{"formula": "AgGaS4Si", "sg": "I-4, No. 82", "case": "N at the S position", "xc": "r2SCAN with HSE06 band edges", "remark": "further charges may be stable", "number of unpaired electrons per defect of charge 0": 1, "number of unpaired electrons per defect of charge -1": 0.00}
{"formula": "BCa3O3Sb", "sg": "P63/mmc, No. 194", "case": "Si at the B position", "xc": "r2SCAN with HSE06 band edges", "number of unpaired electrons per defect of charge +1": 0.00, "number of unpaired electrons per defect of charge 0": 1, "number of unpaired electrons per defect of charge -1": 0.00}
{"formula": "Mg2Te3Zn", "sg": "Cc, No. 9", "case": "Fe at the Mg position, site 4a at 0 0.08 0", "xc": "r2SCAN+rVV10 with HSE06 band edges", "remark": "further charges may be stable", "number of unpaired electrons per defect of charge +1": 5, "number of unpaired electrons per defect of charge 0": 4, "number of unpaired electrons per defect of charge -1": 3}
{"formula": "barium fluorotitanate (BaTiF6)", "sg": "R-3m, No. 166", "case": "Ta at the Ti position", "xc": "r2SCAN with HSE06 band edges", "remark": "further charges may be stable", "number of unpaired electrons per defect of charge +1": 0.00, "number of unpaired electrons per defect of charge 0": 1}
{"formula": "diamond-cubic germanium", "case": "substitutional Li", "xc": "r2SCAN with HSE06 band edges", "remark": "further charges may be stable", "number of unpaired electrons per defect of charge -1": 0.00, "number of unpaired electrons per defect of charge -2": 1, "number of unpaired electrons per defect of charge -3": 0.00}
{"formula": "AgBaFSe", "sg": "P4/nmm, No. 129", "case": "Mn at the Ag position", "xc": "r2SCAN with HSE06 band edges", "remark": "further charges may be stable", "number of unpaired electrons per defect of charge +1": 5}
{"formula": "α-CaAlF5", "sg": "C2/c", "case": "interstitial Ca", "xc": "r2SCAN with HSE06 band edges", "remark": "further charges may be stable", "number of unpaired electrons per defect of charge +2": 0.00, "number of unpaired electrons per defect of charge +1": 1, "number of unpaired electrons per defect of charge 0": 0.00}
{"formula": "HfLiRbS3", "sg": "Cmcm, No. 63", "case": "Rb vacancy", "xc": "r2SCAN with HSE06 band edges", "remark": "further charges may be stable", "number of unpaired electrons per defect of charge 0": 1, "number of unpaired electrons per defect of charge -1": 0.00}
{"formula": "H3KO8Se2", "sg": "P21/c, No. 14", "case": "F at the O position, site 4e at 0.38 0.22 0.88", "xc": "r2SCAN with HSE06 band edges", "number of unpaired electrons per defect of charge +1": 0.00, "number of unpaired electrons per defect of charge 0": 1, "number of unpaired electrons per defect of charge -1": 0.00}
{"formula": "InF3", "sg": "R-3c", "case": "interstitial Li", "xc": "r2SCAN with HSE06 band edges", "remark": "further charges may be stable", "number of unpaired electrons per defect of charge +1": 0.00, "number of unpaired electrons per defect of charge 0": 1}
{"formula": "aluminium nitride (AlN)", "sg": "F-43m, No. 216", "case": "Al self-interstitial", "xc": "r2SCAN with HSE06 band edges", "remark": "further charges may be stable", "number of unpaired electrons per defect of charge +3": 0.00, "number of unpaired electrons per defect of charge +2": 1, "number of unpaired electrons per defect of charge +1": 0.00}
{"formula": "CaGa2P2", "sg": "P63/mmc", "case": "S on P's site", "xc": "r2SCAN with HSE06 band edges", "number of unpaired electrons per defect of charge +1": 0.00, "number of unpaired electrons per defect of charge 0": 1, "number of unpaired electrons per defect of charge -1": 0.00}
{"formula": "Ba2LiN4Re", "sg": "P21/m, No. 11", "case": "N vacancy, site 2e at 0.37 0.25 0.03", "xc": "r2SCAN with HSE06 band edges", "remark": "further charges may be stable", "number of unpaired electrons per defect of charge +1": 0.00, "number of unpaired electrons per defect of charge 0": 1}
{"formula": "orthorhombic strontium zirconium trioxide", "sg": "Pnma, No. 62", "case": "Sr vacancy", "xc": "r2SCAN with HSE06 band edges", "remark": "further charges may be stable", "number of unpaired electrons per defect of charge +2": 0.00, "number of unpaired electrons per defect of charge -1": 1, "number of unpaired electrons per defect of charge -2": 0.00}
{"formula": "CaP", "sg": "P-62m", "case": "C on P's site, site 2e at 0 0 0.3", "xc": "r2SCAN with HSE06 band edges", "number of unpaired electrons per defect of charge +1": 2, "number of unpaired electrons per defect of charge 0": 1, "number of unpaired electrons per defect of charge -1": 0.00}
{"formula": "strontium selenite (SrSeO3)", "sg": "P21/c, No. 14", "case": "Na at the Sr position", "xc": "r2SCAN+rVV10 with HSE06 band edges", "remark": "further charges may be stable", "number of unpaired electrons per defect of charge 0": 1, "number of unpaired electrons per defect of charge -1": 0.00}